DFT results

HSE06+D3(BJ) gives a two-dimensional crystal of ordered Sn₀.₅Ge₀.₅Bi₂Se₄ (remark: doubtful) an EA of 5.68 eV.